Simulation summary

LaZn<sub>5</sub> in P6/mmm, no. 191 | PBEsol | N(E) within ~0.2 eV of E<sub>F</sub>: 0.388 states/eV per atom | direction-averaged Drude plasma frequency: 4.152 eV | intraband plasma frequency ω<sub>p</sub> (E ∥ ab): 3.819 eV | free-carrier plasma energy in the c direction: 4.747 eV | ρ<sub>0λ</sub> averaged over transport directions: 16.84 10⁻¹⁶ Ω m² | basal-plane ρλ: 20.19 10⁻¹⁶ Ω m²
Sr<sub>2</sub>PdS<sub>3</sub> in Immm, no. 71 | TPSS | N(E) within ~0.2 eV of E<sub>F</sub>: 0.326 states/eV per atom
WC-type HfS in P-6m2 | PBE | N(E) within ~0.2 eV of E<sub>F</sub>: 0.071 states/eV per atom
RuMo3N4 in P-6m2 | r2SCAN | N(E) within ~0.2 eV of E<sub>F</sub>: 0.518 states/eV per atom
B1 YS | PBEsol | N(E) within ~0.2 eV of E<sub>F</sub>: 0.435 states/eV per atom | mean Fermi velocity ⟨v<sub>F</sub>⟩: 9.140 10⁵ m/s | direction-averaged Drude plasma frequency: 6.944 eV | ρ<sub>0λ</sub> averaged over transport directions: 9.757 10⁻¹⁶ Ω m²
ZrWC<sub>2</sub> in P-6m2, no. 187 | LDA | N(E) within ~0.2 eV of E<sub>F</sub>: 0.178 states/eV per atom | mean Fermi velocity ⟨v<sub>F</sub>⟩: 5.090 10⁵ m/s
ZrHfC<sub>2</sub> in P-6m2, no. 187 | PBEsol | N(E) within ~0.2 eV of E<sub>F</sub>: 0.144 states/eV per atom | direction-averaged Drude plasma frequency: 4.056 eV | intraband plasma frequency ω<sub>p</sub> (E ∥ ab): 3.551 eV | free-carrier plasma energy in the c direction: 4.911 eV | ρ<sub>0λ</sub> averaged over transport directions: 23.11 10⁻¹⁶ Ω m² | basal-plane ρλ: 28.20 10⁻¹⁶ Ω m²
RbSe2 in I4/mmm | revPBE | N(E) within ~0.2 eV of E<sub>F</sub>: 1.020 states/eV per atom | mean Fermi velocity ⟨v<sub>F</sub>⟩: 2.813 10⁵ m/s